clean Ru(0001), reaction Ru(dmbd)(CO)3 → C9H9O3Ru* + H* (by C-H scission; Ru(dmbd)(CO)3 = tricarbonyl(2,3-dimethylbutadiene)ruthenium) at a full inhibitor layer of butanal (bound by butanal → C4H7O* + ½ H2; 3.8 per nm²), 1.57 nm² cell, gas at 10 Pa; transition-state theory on rev-vdW-DF2//r2SCAN+rVV10 (remark: not checked against measurements; a product has no bond to the surface, and might desorb; an unconfirmed saddle; assumes that the H is carried off; the inhibitors move aside, over an unknown barrier; with estimated vibrations); log10 of the site-normalised net rate (s⁻¹) at 150 °C, parallel reactions not considered: -16.2; log10 of the site-normalised net rate (s⁻¹) at 250 °C, parallel reactions not considered: -13.7; log10 of the site-normalised net rate (s⁻¹) at 350 °C, parallel reactions not considered: -11.9
a-SiO$_2$ (4.1 OH/nm²), reaction O-[C3H9Si]* + InMe3 → O-InMe2* + [C3H9Si]Me (InMe3 = trimethylindium) at a full inhibitor layer of (dimethylamino)trimethylsilane (bound by SiMe3(NMe2) + H* → SiC3H9* + C2H7N; 2.8 per nm²), 1.45 nm² cell, gas at 10 Pa; transition-state theory on ωB97M-V//r2SCAN+rVV10 (remark: not checked against measurements; one patch of a glass that a learned potential made; the slab has a lower form; with estimated vibrations); log10 of the site-normalised net rate (s⁻¹) at 150 °C, parallel reactions not considered: -21.6; log10 of the site-normalised net rate (s⁻¹) at 250 °C, parallel reactions not considered: -18.0; log10 of the site-normalised net rate (s⁻¹) at 350 °C, parallel reactions not considered: -15.5
amorphous Si3N4 with 4.3 NH2 and 4.3 NH per nm², reaction N-H* + Ru(tmm)(CO)3 → N-Ru(CO)3(tmm·H)* (Ru(tmm)(CO)3 = tricarbonyl(trimethylenemethane)ruthenium) at a full inhibitor layer of CF3COOH (bound by CF3COOH + NH2* → C2O2F3* + NH3; 3.4 per nm²), less one molecule per cell,, 1.16 nm² cell, gas at 10 Pa; transition-state theory on optB88-vdW//r2SCAN+rVV10 (remark: not checked against measurements; from a constrained structure, not a true saddle; its edge-sharing tetrahedra may be unusually reactive; one patch of a glass that a learned potential made; the product can fall back, so it assumes a further step that takes 1 s; the slab has a lower form; the true top may be higher; with estimated vibrations); log10 of the site-normalised net rate (s⁻¹) at 150 °C, parallel reactions not considered: -11.2; log10 of the site-normalised net rate (s⁻¹) at 250 °C, parallel reactions not considered: -11.7; log10 of the site-normalised net rate (s⁻¹) at 350 °C, parallel reactions not considered: -11.9
clean W(110), reaction [C5H7O2]* + MoOCl4 → Cl* + [C5H7O2]MoOCl3* at a full inhibitor layer of acetylacetone (enol) (bound by Hacac → C5H7O2* + ½ H2; 2.7 per nm²), 1.48 nm² cell, gas at 10 Pa; transition-state theory on optB88-vdW//r2SCAN+rVV10 (remark: not checked against measurements; each molecule is taken to wait as the bound ion; from a constrained structure, not a true saddle; other bonds change too; the adsorbed precursor is ionized, so this holds only at about one per cell; the product can fall back, so it assumes a further step that takes 1 s; the top may be a constrained point on the way into the layer; with estimated vibrations); log10 of the site-normalised net rate (s⁻¹) at 250 °C, parallel reactions not considered: -6.4; log10 of the site-normalised net rate (s⁻¹) at 400 °C, parallel reactions not considered: -6.2; log10 of the site-normalised net rate (s⁻¹) at 550 °C, parallel reactions not considered: -7.6
amorphous Ta2O5 with 4.7 OH per nm², carrying the product of Mo(CO)6 → Mo(CO)5* + CO, reaction Mo(CO)5* + H2 → Mo(CO)5(H2) (which leaves the surface), 1.27 nm² cell, gas at 10 Pa; transition-state theory on optB88-vdW//r2SCAN+rVV10 (remark: not checked against measurements; one patch of a glass that a learned potential made; the slab has a lower form); log10 of the site-normalised net rate (s⁻¹) at 150 °C, parallel reactions not considered: -2.9; log10 of the site-normalised net rate (s⁻¹) at 250 °C, parallel reactions not considered: -1.3; log10 of the site-normalised net rate (s⁻¹) at 350 °C, parallel reactions not considered: -0.2; log10 of the site-normalised net rate (s⁻¹) at 450 °C, parallel reactions not considered: 0.5
clean Mo(110), reaction [C4H9S]* + MoCp2H2 → H* + [C4H9S]MoH(C5H5)2 (MoCp2H2 = bis(cyclopentadienyl)dihydridomolybdenum) at a full inhibitor layer of butanethiol (bound by BuSH → C4H9S* + ½ H2; 5.9 per nm²), 1.54 nm² cell, gas at 10 Pa; transition-state theory on optB88-vdW//r2SCAN+rVV10 (remark: not checked against measurements; a higher saddle may lie on the way; from a constrained structure, not a true saddle; other bonds change too; the top may be a constrained point on the way into the layer; with estimated vibrations); log10 of the site-normalised net rate (s⁻¹) at 150 °C, parallel reactions not considered: -59.7; log10 of the site-normalised net rate (s⁻¹) at 250 °C, parallel reactions not considered: -48.5; log10 of the site-normalised net rate (s⁻¹) at 350 °C, parallel reactions not considered: -40.9
a-Al$_2$O$_3$ (7.2 OH/nm²), reaction O-H* + HfCl4 → O-HfCl3* + HCl at a full inhibitor layer of ethanol (bound by EtOH + OH* → C2H5O* + H2O; 5.4 per nm²), less one molecule per cell,, 1.11 nm² cell, gas at 10 Pa; transition-state theory on r2SCAN+rVV10 (remark: not checked against measurements; one patch of a glass that a learned potential made; the slab has a lower form; with estimated vibrations); log10 of the site-normalised net rate (s⁻¹) at 150 °C, parallel reactions not considered: 1.8; log10 of the site-normalised net rate (s⁻¹) at 250 °C, parallel reactions not considered: 3.7; log10 of the site-normalised net rate (s⁻¹) at 350 °C, parallel reactions not considered: 3.6
Si(100)-2×1:Cl, with a single Cl on every dimer atom, reaction Cl* + Si2H6 → SiH3* + SiH3Cl, 1.18 nm² cell, gas at 10 Pa; transition-state theory on HSE06-D3(BJ)//r2SCAN+rVV10 (remark: r2SCAN+rVV10 missed its lab check on sticking probabilities; a higher saddle may lie on the way; a lower, reacted state exists; the saddle covers only part of the step; with estimated vibrations); log10 of the site-normalised net rate (s⁻¹) at 150 °C, parallel reactions not considered: -24.4; log10 of the site-normalised net rate (s⁻¹) at 250 °C, parallel reactions not considered: -19.6; log10 of the site-normalised net rate (s⁻¹) at 350 °C, parallel reactions not considered: -16.3; log10 of the site-normalised net rate (s⁻¹) at 450 °C, parallel reactions not considered: -14.0
clean TiN(100) surface, reaction Mo(PhEt)2 → Mo(PhEt)* + PhEt* (Mo(PhEt)2 = bis(ethylbenzene)molybdenum) at a full inhibitor layer of acetic acid (bound by AcOH → C2H3O2* + ½ H2; 5.6 per nm²), less one molecule per cell,, 1.78 nm² cell, gas at 10 Pa; transition-state theory on r2SCAN+rVV10 (remark: not checked against measurements; a by-product's leaving isn't counted; a spectator ligand has slipped on or left its metal; from a constrained structure, not a true saddle; with estimated vibrations); log10 of the site-normalised net rate (s⁻¹) at 150 °C, parallel reactions not considered: -22.6; log10 of the site-normalised net rate (s⁻¹) at 250 °C, parallel reactions not considered: -18.6; log10 of the site-normalised net rate (s⁻¹) at 350 °C, parallel reactions not considered: -15.9
a-HfO$_2$ (6.7 OH/nm²), reaction SiH4 → SiH3* + H*, 1.19 nm² cell, gas at 10 Pa; transition-state theory on optB88-vdW//r2SCAN+rVV10 (remark: r2SCAN+rVV10 missed its lab check on sticking probabilities; a higher saddle may lie on the way; one patch of a glass that a learned potential made; other bonds change too; the product can fall back, so it assumes a further step that takes 1 s; the saddle covers only part of the step; with estimated vibrations); log10 of the site-normalised net rate (s⁻¹) at 150 °C, parallel reactions not considered: -17.2; log10 of the site-normalised net rate (s⁻¹) at 250 °C, parallel reactions not considered: -16.3; log10 of the site-normalised net rate (s⁻¹) at 350 °C, parallel reactions not considered: -15.8; log10 of the site-normalised net rate (s⁻¹) at 450 °C, parallel reactions not considered: -15.3
Si0.5Ge0.5(100)-(2×1), with one Cl on each dimer atom, reaction Cl* + Ge2H6 → H* + GeH2(GeH3)Cl, 1.22 nm² cell, gas at 10 Pa; transition-state theory on ωB97M-V//r2SCAN+rVV10 (remark: r2SCAN+rVV10 missed its lab check on sticking probabilities; a lower path may exist; a lower, reacted state exists; one random arrangement of the alloy); log10 of the site-normalised net rate (s⁻¹) at 150 °C, parallel reactions not considered: -14.6; log10 of the site-normalised net rate (s⁻¹) at 250 °C, parallel reactions not considered: -11.8; log10 of the site-normalised net rate (s⁻¹) at 350 °C, parallel reactions not considered: -9.8; log10 of the site-normalised net rate (s⁻¹) at 450 °C, parallel reactions not considered: -8.4
hydroxylated ($\bar{1}$11) surface of monoclinic ZrO$_2$, with 4.5 bridging OH groups per nm², reaction O-H* + HfCl4 → O-HfCl3* + HCl at a full inhibitor layer of (dimethylamino)trimethylsilane (bound by SiMe3(NMe2) + H* → SiC3H9* + C2H7N; 3.0 per nm²), less one molecule per cell,, 1.33 nm² cell, gas at 10 Pa; transition-state theory on rev-vdW-DF2//r2SCAN+rVV10 (remark: not checked against measurements; with estimated vibrations); log10 of the site-normalised net rate (s⁻¹) at 150 °C, parallel reactions not considered: 4.1; log10 of the site-normalised net rate (s⁻¹) at 250 °C, parallel reactions not considered: 4.1; log10 of the site-normalised net rate (s⁻¹) at 350 °C, parallel reactions not considered: 4.1
clean Cu(111), reaction Ru(dmbd)(CO)3 → Ru(CO)3* + dmbd* (Ru(dmbd)(CO)3 = tricarbonyl(2,3-dimethylbutadiene)ruthenium) at a full inhibitor layer of 3-hexyne (bound by hexyne → C6H9* + ½ H2; 2.7 per nm²), less one molecule per cell,, 1.48 nm² cell, gas at 10 Pa; transition-state theory on r2SCAN+rVV10 (remark: not checked against measurements; a by-product's leaving isn't counted; an unconfirmed saddle; the inhibitors move aside, over an unknown barrier; the product can fall back, so it assumes a further step that takes 1 s; with estimated vibrations); log10 of the site-normalised net rate (s⁻¹) at 150 °C, parallel reactions not considered: -8.1; log10 of the site-normalised net rate (s⁻¹) at 250 °C, parallel reactions not considered: -7.3; log10 of the site-normalised net rate (s⁻¹) at 350 °C, parallel reactions not considered: -7.6